When the cleavage of surface-bound acetylacetonate into adsorbed CH₃C(O)CC(CH₃)O and one hydrogen adatom on the (110) face of Mo (acac: acetylacetonate) is calculated with rev-vdW-DF2 (remark: not checked against measurements), the reaction energy (each species adsorbed separately) is -0.52 eV.

We ran rev-vdW-DF2 on the reaction cyclo[CH2CH2CH2CHCHCH]* → chd* + H* on Si-terminated tetragonal MoSi2(112) (chd: 1,3-cyclohexadiene) (remark: not checked against measurements) and found that its reaction energy (each species adsorbed separately) is -0.27 eV.

When the reaction RhF5* → RhF4* + F* on Si-terminated MnP-type RhSi(011) (axes b < a < c) is calculated with r²SCAN+rVV10//rev-vdW-DF2 (remark: this method puts whole depositions too far uphill), the reaction energy (each species adsorbed separately) is -2.40 eV.

When the step in which adsorbed CHNC(CH₃)NC and adsorbed O react to give adsorbed CNC(CH₃)NC and adsorbed OH on Co(0001) is calculated with RPBE//rev-vdW-DF2 (remark: not checked against measurements), the reaction energy (each species adsorbed separately) is -0.46 eV.

When CH₃OH* decomposition to CH₃O* + H* on the Si termination of C49-TiSi₂(021) in the a < c < b cell setting is calculated with rev-vdW-DF2 (remark: not checked against measurements), the reaction energy (each species adsorbed separately) is -1.46 eV.

When the reaction H2O* + O* → 2 OH* on Al-terminated γ-TiAl(110) is calculated with rev-vdW-DF2 (remark: not checked against measurements), the reaction energy (each species adsorbed separately) is 0.07 eV.

We ran r²SCAN+rVV10 on the reaction Hf(NMe2)4 → C8H23HfN4* + H* (by C-H scission; Hf(NMe2)4 = tetrakis(dimethylamido)hafnium) at a full inhibitor layer of iodoethane (bound by EtI → C2H5* + I*; 2.7 per nm²), less one molecule per cell, on clean Cu(111) (A = 1.48 nm² per cell) (remark: not checked against measurements) and found that its reaction energy (from the separated reactants to the adsorbed products) is -0.59 eV.

When BF₃(a) → BF₂(a) + F(a) on the Ir(211) facet is calculated with rev-vdW-DF2 (remark: not checked against measurements), the reaction energy (each species adsorbed separately) is 0.08 eV.

We ran r²SCAN+rVV10 on the reaction [C2H2O2]H* + RuO4 → [C2H2O2]ORuO2(OH)* at a full inhibitor layer of acetic acid (bound by AcOH → C2H3O2* + ½ H2; 7.6 per nm²) on clean Ru(0001) (A = 1.57 nm² per cell) (remark: not checked against measurements) and found that its reaction energy (from the separated reactants to the adsorbed products) is -1.17 eV.

We ran rev-vdW-DF2 on the surface reaction CHCHCH_ads → C₂H₂_ads + CH_ads on NiSi₂(111), Si termination (remark: not checked against measurements) and found that its reaction energy (each species adsorbed separately) is 1.15 eV.

We ran RPBE//rev-vdW-DF2 on the H-elimination step BHN(C(CH₃)(NCH₃))(CH₃)(ad) → BN(C(CH₃)(NCH₃))(CH₃)(ad) + H(ad) on Rh(111) (remark: not checked against measurements) and found that its reaction energy (each species adsorbed separately) is -0.97 eV.

When the reaction SnCl4 → SnCl3* + Cl* on Ge(100)-p(2×2) (bare surface, buckled dimers) (A = 1.28 nm² per cell) is calculated with rev-vdW-DF2//r²SCAN+rVV10 (remark: not checked against measurements), the reaction energy (from the separated reactants to the adsorbed products) is -2.42 eV.

We ran HSE06-D3(BJ)//r²SCAN+rVV10 with a CCSD(T) cluster correction on the etch step (*Ge)(*Si)SiF2 + F(g) → (*Si)SiF3 + *Ge• (F• breaking the Si-Ge back bond, from the Si side; once the site has reacted with 1 F2; Ge in place of one of the site's Si neighbours) on dimer-reconstructed Si(100)-(2×1) surface with each dimer atom capped by one F (surface area of 1.18 nm² per cell) (remark: not checked against measurements; the path was followed in a higher electronic state) and found that its reaction energy (from the separated reactants to the product) is -4.10 eV.

When the reaction [C6H6N]* + MoO2Cl2 → Cl* + [C6H6N]MoO2Cl at a full inhibitor layer of aniline (bound by aniline → C6H6N* + ½ H2; 4.5 per nm²) on bare TiN(100) slab (A = 1.78 nm² per cell) is calculated with r²SCAN+rVV10 (remark: not checked against measurements), the reaction energy (from the separated reactants to the separated products) is -0.03 eV.

We ran PBE0-D3(BJ) on r²SCAN+rVV10 geometries on the reaction Ti-O + HF → Ti-F + H-O of one molecule with one Ti-O bond in amorphous phase of TiO₂ (at a typical 1.92 Å bond making Ti–O–Ti angles of 97° and 155°, target Ti bonded to 6 O, leaving O to 3 Ti) (remark: the same calculation in r2SCAN+rVV10 missed its lab check on reaction energies; a learned potential made the glass; the search is unsure in glasses with a metal; the molecule splits at another bond first; the attacked bond doesn't fully break) and found that its reaction energy (from the free gas and the empty glass, negative if favourable) is -0.02 eV.

When the reaction Si-CH3 + HCl → Si-Cl + CH4 of one molecule with one Si-CH3 bond in Si₃₆N₂₂C₂₈H₅₄ model of a-SiCN:H at 39 at% H (one representative site, d(Si–C) = 1.86 Å, attacked Si bound to 2 N + 2 C, leaving C to 3 H + 1 Si, ∠Si–C–X = 110°, 110°, 113°) is calculated with r²SCAN on r²SCAN+rVV10 geometries (remark: the same calculation in r2SCAN+rVV10 missed its lab check on reaction energies; the glass is a bond-switching model), the reaction energy (from the free gas and the empty glass, with the by-product removed to the gas, negative if favourable) is -1.31 eV.